DFT results

a-InGaZnO$_4$ (low density, 5.24 g/cc), O atom (bonded to 1 In and 3 Zn; 3.55 Å from the defect) at an O vacancy (charge 0; the missing O was bonded to 2 In and 2 Zn; nearest metals In at 2.1 Å, In at 2.1 Å, Zn at 2.5 Å, Zn at 2.6 Å and Ga at 3.7 Å) | LAK on r2SCAN geometries (remark: such values missed their lab check; a learned potential made the glass; includes a lasting rearrangement of the glass; the sign means little, as η is near 1) | C_Q (e²qQ/h) of ¹⁷O -2.67 MHz